DFT results

We ran RPBE-D3//r2SCAN+rVV10 on hexafluorobutadiene adsorbed on amorphous Al2O3 with 7.2 OH per nm² (molecular adsorption, coverage 0.90 nm⁻²) (remark: not checked against measurements; one small patch, and a learned potential made the glass; the surface is metastable, as it has a lower form) and found that its adsorption energy E_ads (negative = exothermic) is -0.57 eV.
When an O atom (bonded to 3 Ga; 3.63 Å from the defect) at an O vacancy holding two H (charge 0; as two H on metals; the missing O was bonded to 1 Ga and 3 Zn; nearest metals Zn at 1.7 Å, Zn at 1.9 Å, Zn at 1.9 Å, Ga at 2.4 Å and In at 3.5 Å) in amorphous indium gallium zinc oxide with an atomic ratio of In:Ga:Zn = 1:2:1 is calculated with LAK on r2SCAN geometries (remark: such values missed their lab check; a learned potential made the glass; includes a lasting rearrangement of the glass), the ¹⁷O QCC (C_Q) is 5.03 MHz.
We ran scalar-relativistic r2SCAN on the Mg–La pair (neutral atoms, isolated) (magnesium projectile, lanthanum target at rest, energies in the laboratory system, classical scattering by the repulsive branch of the lowest state identified) (remark: not checked against measurements) and found that its elastic stopping cross section at 117 eV is 128 eV Å², its elastic stopping cross section at 352 eV is 210 eV Å², its elastic stopping cross section at 1175 eV is 350 eV Å² and its elastic stopping cross section at 3525 eV is 496 eV Å².
We ran DFT-r2SCAN on an O atom (of a hydroxyl; neighbours Ga at 1.90 Å (which has 4 O), Zn at 2.14 Å (4 O), Zn at 2.33 Å (4 O); H at 0.989 Å; 0.99 Å from the defect) at interstitial H (charge +1; as a hydroxyl; nearest metals Ga at 2.4 Å, Ga at 2.6 Å, Zn at 2.6 Å, Zn at 2.6 Å and Zn at 2.6 Å) in amorphous GaZnO_x (Ga/Zn = 1/1) (remark: not checked against measurements; a learned potential made the glass; includes a lasting rearrangement of the glass; without the cell's charged background, about 0.2 eV higher per unit of positive charge; with the core hole its sign may differ) and found that its initial-state ΔBE(O 1s) vs. the O mean in the defect-free film is 0.66 eV and its defect-induced initial-state shift in the O 1s binding energy of the same atom is 0.48 eV.
When GaN (P63mc) (wurtzite structure, in shear on (11-22) along [-1-123], other stresses relaxed) is calculated with DFT-PBEsol (remark: not checked against measurements), the engineering shear strain at peak shear stress is 26.2 %.
We ran DFT-HSE06 on near-interfacial V_O in an amorphous Al2O3/InGa3Zn2O8 bilayer, both layers amorphous (0.3 Å into the amorphous InGa3Zn2O8 from interface 1, total charge 0, reaction: the O vacancy + H2 → 2 H on its cations) (remark: one path at one site in one model; not checked against measurements) and found that its relative energy of the initial state (zero: separated neutral site and H2 gas molecule) is 0.47 eV and its apparent activation energy relative to the separated neutral site and gas-phase H2 is 1.88 eV.
We ran r2SCAN + transition-state theory on hydrogen interstitial in melt-quenched amorphous InGaZnO4 (270 K/ps) (168-atom cell, configuration 6) (remark: a learned potential made the glass; not checked against measurements) and found that its DH/DD at 100 °C is 2.0, its DH/DD at 200 °C is 1.7, its DH/DD at 300 °C is 1.6 and its DH/DD at 400 °C is 1.5.
When adsorbed W(OH) on Si-terminated tetragonal WSi2(112) is calculated with rev-vdW-DF2 (remark: this method missed its lab check), the energy of formation from W(s), H2O(g) and H2(g) is -0.53 eV.